When a Zn atom (bonded to 4 O; 3.52 Å from the defect) at an O vacancy holding two H (charge 0; as two H on metals; the missing O was bonded to 2 In and 1 Zn; nearest metals In at 2.0 Å, In at 2.1 Å, Zn at 2.2 Å, Ga at 2.9 Å and Zn at 3.3 Å) in amorphous InGaZnO$_{4}$ generated with a cooling rate of 3 K/ps is calculated with r²SCAN (remark: not checked against measurements; a learned potential made the glass; with the core hole its sign may differ), the initial-state Zn 1s binding-energy shift (relative to its element's mean in the defect-free film) is -0.05 eV and the initial-state Zn 1s binding-energy shift (relative to the same atom without the defect) is -0.11 eV.